Calculated properties

Within TASK, a near-interface V_O–F defect in the o-Hf₀.₅Zr₀.₅O₂(100)/a-SiO₂ stack (5.7 angstroms inside the SiO₂ (amorphous) from interface 1) (remark: one site in one model; shallow levels aren't counted) is found to have a lowest-formation-energy charge state at the VBM of orthorhombic Hf₀.₅Zr₀.₅O₂ of 1 e and a most stable charge state for EF at the conduction band minimum of orthorhombic Hf₀.₅Zr₀.₅O₂ of 0.00 e.